DFT results

vdW-DF3-opt1 gives Fe2GeSn [P4/mmm] a C33 of 302.0 GPa, a C44 of 34.27 GPa, a VRH Poisson's ratio of 0.367, a longitudinal sound speed in the polycrystalline material of 5.113 km s⁻¹, a transverse wave speed cT in a polycrystalline solid of 2.345 km s⁻¹ and a Debye temperature from elastic constants of 333.8 K.